r²SCAN+rVV10 and r²SCAN predicts that CuCdAlTe3 [Cm] has a strongest Raman line of 145 cm-1, a strongest Raman line percent of area of 33, a strongest Raman line efficiency of 2100 ×10⁻⁹ per cm per sr, a total Raman efficiency of 6500 ×10⁻⁹ per cm per sr and a mean electronic permittivity of 8.42.
r²SCAN+rVV10 and r²SCAN gives WO2F2 [Pmc21] a strongest Raman line of 831 cm-1, a strongest Raman line percent of area of 38, a strongest Raman line efficiency of 730 ×10⁻⁹ per cm per sr, a total Raman efficiency of 1900 ×10⁻⁹ per cm per sr and a mean electronic permittivity of 2.64.
DFT-r2SCAN predicts that c-Na3PS4 has a strongest Raman line of 406 cm-1, a strongest Raman line percent of area of 55, a strongest Raman line efficiency of 530 ×10⁻⁹ per cm per sr, a total Raman efficiency of 960 ×10⁻⁹ per cm per sr and a mean electronic permittivity of 3.91.
DFT-r2SCAN gives Na5Sm4Si4O16F [I-4] a strongest Raman line of 843 cm-1, a strongest Raman line percent of area of 21, a strongest Raman line efficiency of 28 ×10⁻⁹ per cm per sr, a total Raman efficiency of 130 ×10⁻⁹ per cm per sr and a mean electronic permittivity of 2.99.
DFT-r2SCAN predicts that rhombohedral alite (Ca3SiO5) has a strongest Raman line of 885 cm-1, a strongest Raman line percent of area of 15, a strongest Raman line efficiency of 11 ×10⁻⁹ per cm per sr, a total Raman efficiency of 73 ×10⁻⁹ per cm per sr and a mean electronic permittivity of 3.09.
r²SCAN+rVV10 and r²SCAN gives Ga2ZnTe3S [P1] a strongest Raman line of 106 cm-1, a strongest Raman line percent of area of 40, a strongest Raman line efficiency of 7200 ×10⁻⁹ per cm per sr, a total Raman efficiency of 18000 ×10⁻⁹ per cm per sr and a mean electronic permittivity of 8.31.
DFT-r2SCAN gives Pr(HCO2)3 [R3m] a strongest Raman line of 3033 cm-1, a strongest Raman line percent of area of 23, a strongest Raman line efficiency of 89 ×10⁻⁹ per cm per sr, a total Raman efficiency of 390 ×10⁻⁹ per cm per sr and a mean electronic permittivity of 2.91.
DFT-r2SCAN gives Sc2Ba2O5 [Ima2] a strongest Raman line of 621 cm-1, a strongest Raman line percent of area of 18, a strongest Raman line efficiency of 44 ×10⁻⁹ per cm per sr, a total Raman efficiency of 250 ×10⁻⁹ per cm per sr and a mean electronic permittivity of 3.98.
DFT-r2SCAN predicts that Al2SrO4 [Ama2] has a strongest Raman line of 466 cm-1, a strongest Raman line percent of area of 41, a strongest Raman line efficiency of 24 ×10⁻⁹ per cm per sr, a total Raman efficiency of 59 ×10⁻⁹ per cm per sr and a mean electronic permittivity of 2.75.
DFT-r2SCAN gives L21 InAu2Y a strongest Raman line of 65 cm-1.
DFT-r2SCAN predicts that Be2Er2GeO7 [P-421m] has a strongest Raman line of 866 cm-1, a strongest Raman line percent of area of 31, a strongest Raman line efficiency of 53 ×10⁻⁹ per cm per sr, a total Raman efficiency of 170 ×10⁻⁹ per cm per sr and a mean electronic permittivity of 3.52.
DFT-r2SCAN predicts that NiAs-type AlAs has a strongest Raman line of 167 cm-1.